Calculated properties

calcite-type TiBO3 in R-3c, neutral O vacancy, 40-atom cell
functional: r²SCAN
remark: doubtful: the cells may be in different spin or electronic states, so their differences needn't come from the stated change
density of states within about 0.4 eV of the Fermi level: 0.164 states/eV per atom

ordered Ta₀.₅Nb₀.₅N in No. 164, S_N defect, 12.5% S
functional: r²SCAN
density of states within about 0.4 eV of the Fermi level: 0.329 states/eV per atom

Co7Cu3 in P3m1
functional: HSE
remark: doubtful: the cell isn't fully relaxed
density of states within about 0.4 eV of the Fermi level: 0.352 states/eV per atom
spin polarisation near the Fermi level: -35.29 %
largest spin moment on one atom: 2.167 μB

AlAg in No. 59
functional: GGA-PBEsol
density of states within about 0.4 eV of the Fermi level: 0.245 states/eV per atom

Hf2TaNbC4 in I4/mmm, Cl substituting for C (next to 4 Hf, 1 Nb and 1 Ta), 1 in 16
functional: rev-vdW-DF2
density of states within about 0.4 eV of the Fermi level: 0.283 states/eV per atom

U2Ru2Sn in P4/mbm, Pb substituting for Sn, 1 in 6
functional: LDA+SOC
density of states within about 0.4 eV of the Fermi level: 1.844 states/eV per atom

Al₃Co₄Ti₂ in No. 164, Si_Al defect (14-fold site), 1 in 12
functional: GGA-PBEsol
density of states within about 0.4 eV of the Fermi level: 0.710 states/eV per atom
net spin moment of the cell: 4.926 μB
largest spin moment on one atom: 0.719 μB

Ti₇HfC₂N₂ in No. 25, V_Ti× defect (site 2 of 5), 36-atom cell
functional: optB88-vdW
density of states within about 0.4 eV of the Fermi level: 0.697 states/eV per atom

SnZrS₂Te₂ in No. 156, Bi_Sn defect (next to 6 S), 1 in 8
functional: r²SCAN+D3(BJ)
density of states within about 0.4 eV of the Fermi level: 0.290 states/eV per atom

A15 InNb₃, Re_In defect, 1 in 8
functional: r²SCAN
density of states within about 0.4 eV of the Fermi level: 1.101 states/eV per atom

ZrHf₂Co₆Si₆ in No. 12, Co_Si× defect (site 1 of 3), 30-atom cell
functional: r²SCAN+rVV10
density of states within about 0.4 eV of the Fermi level: 0.518 states/eV per atom

Au₂Sr₂Sb in No. 12, V_Sb× defect, 30-atom cell
functional: HSE
density of states within about 0.4 eV of the Fermi level: 0.330 states/eV per atom

AlMoB₄ in No. 71, S_B defect, 1 in 16
functional: SCAN+rVV10
density of states within about 0.4 eV of the Fermi level: 0.248 states/eV per atom

δ′-niobium mononitride
functional: optB88-vdW
density of states within about 0.4 eV of the Fermi level: 0.210 states/eV per atom

Ni₂HfSi₂ in No. 139, Pt_Ni defect, 1 in 10
functional: GGA-PBEsol
density of states within about 0.4 eV of the Fermi level: 0.541 states/eV per atom

BaCu2Si in Pmmn
functional: DFT-LDA
density of states within about 0.4 eV of the Fermi level: 0.431 states/eV per atom

beta-molybdenum diboride in No. 166, Pd_Mo defect, 7.14% Pd
functional: HSE
density of states within about 0.4 eV of the Fermi level: 0.199 states/eV per atom

mitrofanovite Pt₃Te₄, Li_Pt defect (next to 3 Pt and 3 Te), 1 in 12
functional: r²SCAN
density of states within about 0.4 eV of the Fermi level: 0.352 states/eV per atom

Mg2TiIr5B2 in P4/mbm, Cu substituting for Ir (4-fold site), 1 in 20
functional: r²SCAN+SOC
density of states within about 0.4 eV of the Fermi level: 0.217 states/eV per atom

Zr₂HfN in No. 36
functional: N12
density of states within about 0.4 eV of the Fermi level: 0.690 states/eV per atom

Pt5NiP in P4/mmm, Cu substituting for Ni, 1 in 4
functional: r²SCAN
density of states within about 0.4 eV of the Fermi level: 0.698 states/eV per atom
spin polarisation near the Fermi level: -24.52 %
largest spin moment on one atom: 1.270 μB

WRu5Si4 in P4/mmm
functional: r²SCAN+D3(BJ)
density of states within about 0.4 eV of the Fermi level: 0.280 states/eV per atom

InZr₂C in No. 166, Ag_In defect, 1 in 7
functional: HSE
density of states within about 0.4 eV of the Fermi level: 0.315 states/eV per atom

Ga₉ZrSc₂ in No. 123
functional: DFT-LDA
density of states within about 0.4 eV of the Fermi level: 0.391 states/eV per atom